Computed values

Formula; Space group; System; Theory; Remark; Result
WSi3C4; No. 156; -; DFT (PBE); -; density of states within about 0.2 eV of the Fermi level 0.228 states/eV per atom
Tl2Ga2SeTe3; No. 25; at 4.5 GPa; SCAN; -; density of states within about 0.2 eV of the Fermi level 0.283 states/eV per atom
C15 Laves phase BaPd2; -; (001)-plane biaxial strain: +1.6%; PBE+rVV10L; doubtful; density of states within about 0.2 eV of the Fermi level 0.227 states/eV per atom
CuBi; R-3m; on the lattice of CuIn; WC; -; "density of states within about 0.2 eV of the Fermi level 0.298 states/eV per atom; mean Fermi velocity 14.21 10⁵ m/s"
HfTa2Nb2C5; No. 44; (001)-plane biaxial strain: +3%; DFT-LDA; -; density of states within about 0.2 eV of the Fermi level 0.319 states/eV per atom
EuPd2Ge2; P4/nmm; -; PW91; doubtful; "density of states within about 0.2 eV of the Fermi level 0.964 states/eV per atom; spin polarisation near the Fermi level 49.01 %"
SnSi3C2Ge2; Pm; +4.5% shear strain between [001] and [010]; DFT (PBEsol); -; density of states within about 0.2 eV of the Fermi level 0.254 states/eV per atom
Mo2Ta2Se3Te5; -; two-dimensional structure; DFT (PBEsol); -; density of states within about 0.2 eV of the Fermi level 0.421 states/eV per atom
HfTiSi2; Pmc21; -; optB88-vdW; -; density of states within about 0.2 eV of the Fermi level 0.274 states/eV per atom
Ba3WSe6; No. 225; -; DFT (PBEsol); doubtful; density of states within about 0.2 eV of the Fermi level 0.453 states/eV per atom
MoAl2; No. 139; -; r2SCAN meta-GGA; -; "density of states within about 0.2 eV of the Fermi level 0.867 states/eV per atom; mean Fermi velocity 3.215 10⁵ m/s"
Ni2AlAs; No. 31; (001)-plane biaxial strain: -0.8%; DFT (PBE); -; "density of states within about 0.2 eV of the Fermi level 0.321 states/eV per atom; energy relative to the unstrained cell 1.160 meV/atom; mean in-plane stress, positive in tension -1.653 GPa"
Co2Cu3; No. 166; (0001)-plane biaxial strain: +1%; optB88-vdW; -; "density of states within about 0.2 eV of the Fermi level 0.933 states/eV per atom; spin polarisation near the Fermi level -62.97 %; largest spin moment on one atom 1.538 μB"
HfZr2TiSi4; No. 6; -; revTPSS; -; density of states within about 0.2 eV of the Fermi level 0.260 states/eV per atom
hexagonal Ta2N; No. 162; under uniaxial strain of -1.2% in the [0001] direction; DFT (PBE); -; "density of states within about 0.2 eV of the Fermi level 0.351 states/eV per atom; uniaxial stress, positive in tension -4.009 GPa"
Ag3CuPd2Sn2; Pm; -; DFT-LDA; -; density of states within about 0.2 eV of the Fermi level 0.362 states/eV per atom